First-principles data

r2SCAN+D3(BJ)-ATM run on Sn3Si4C3 (Cm) finished: calculated band-gap energy = 0.00 eV
B1WC run on magnesium sulphate (MgSO4) (I-4) finished: calculated band-gap energy = 7.44 eV
RS-DDH run on ordered Si1.5Ge0.5C3 (Cm), +1.5% biaxial strain in the (100) plane finished: calculated band-gap energy = 1.31 eV
HSE06+D3(BJ) run on RaGa2H6 (R3m) finished: calculated band-gap energy = 3.22 eV